Calculated properties

| Formula | Method | Remark | Result |
|---|---|---|---|
| a single Au adatom on Cu(100) under 3% of biaxial compression | RPBE | not checked against measurements | E$_d$ (hopping, easiest direction) 0.420 eV; exchange-mechanism migration barrier of the adatom at the surface 0.948 eV |
| a single Cu adatom on Pt(111) under 1.5% of biaxial compression | r2SCAN+rVV10 | not checked against measurements; the program warned about an electronic state | E$_d$ (hopping, easiest direction) 0.183 eV |